Simulation summary

| compound | space group | system | theory | remark | result |
|---|---|---|---|---|---|
| WMoS2Se2 | P-6m2 | -1% uniaxial strain along [1-100] | PET-OMat-S+D3(BJ) (machine-learned potential) | - | lowest optical phonon at the zone centre (negative if imaginary) 24.13 cm⁻¹ |
| WMoC | P3m1 | - | revPBE | - | density of states within about 0.2 eV of the Fermi level 0.470 states/eV per atom; mean Fermi velocity 6.510 10⁵ m/s |
| NiPt6Si | P4/mmm | - | GGA-PBEsol | doubtful | largest spin moment on one atom 0.480 μB |
| zirconium ditelluride | P-3m1 | - | r²SCAN+rVV10 | - | density of states within about 0.2 eV of the Fermi level 0.214 states/eV per atom; mean Fermi velocity 3.943 10⁵ m/s |
| ordered Ta0.75Nb0.25C | P4/mmm | - | LAK | - | calculated band gap 0.00 eV |
| Hf3SnO8 | P-4m2 | - | HSE06@PBE | - | calculated band gap 4.18 eV |
| Li8S3O | Pm-3m | +0.75% biaxial strain in the (001) plane | PBEsol+D3(BJ) | - | energy relative to the unstrained cell 0.510 meV/atom; mean in-plane stress, positive in tension 0.923 GPa |
| YScN2 | C2/m | +1.6% uniaxial strain along [100] | SevenNet-0 (machine-learned potential) | - | lowest optical phonon at the zone centre (negative if imaginary) 139.4 cm⁻¹ |